DFT results

Crystal; Space group; System; Functional; Remark; Highest zone-center phonon [cm-1]
ordered Cd0.5Zn0.5Se; P3m1, #156; under biaxial strain of -1.2% in the (0001) plane; Stillinger-Weber (force field); without LO-TO splitting; 322
intermetallic NiAgCu6; P2/m, #10; -; SevenNet-0 (machine-learned potential); without LO-TO splitting; 257
calcium rhenium oxide (Ca3Re2O7); I4/mmm, #139; -; PET-MAD-S 1.6 (machine-learned potential); without LO-TO splitting; 751
barium aluminum zirconium oxide (BaAl2Zr2O8); P-3, #147; -; SevenNet-l3i5 (machine-learned potential); without LO-TO splitting; 921
C50H60N4S2; P-1, #2; -; PET-OMat-S+D3(BJ) (machine-learned potential); without LO-TO splitting; 3133
Al4NPSb2; R3m; -; PET-MAD-S 1.6 (machine-learned potential); without LO-TO splitting; 712
CsHgInF6; P312; -; PET-MAD-S 1.6 (machine-learned potential); without LO-TO splitting; 468
ordered Hf0.5Ti1.5CN; R-3m, #166; -; PET-OMat-S (machine-learned potential); without LO-TO splitting; 703
Ag3SO3F3; R3, #146; -; DFT (PBEsol); "doubtful: it relaxed to a cell whose proportions differ from the given one's by over 8%; without LO-TO splitting"; 1166
niobium ruthenium aluminum carbide (Nb4RuAlC2); P-6m2, #187; -; PET-OMat-S (machine-learned potential); without LO-TO splitting; 628
BaSb4O6; P4/mmm; -; SevenNet-l3i5 (machine-learned potential); without LO-TO splitting; 510
Co2Cu3Au3; P2/m; -; MACE-MPA-0 (machine-learned potential); without LO-TO splitting; 217
C4H5BrN2O; P-1; at 3 GPa; PET-OMat-S+D3(BJ) (machine-learned potential); without LO-TO splitting; 3538
intermetallic MgPt5Pd2; I4/mmm, #139; -; MACE-MPA-0 (machine-learned potential); without LO-TO splitting; 270
intermetallic Rh2AgCu3; P4/mmm, #123; -; HSE06 hybrid DFT; "doubtful; without LO-TO splitting"; 228
MgAl2GeN4; I-42m; -; SG4; without LO-TO splitting; 717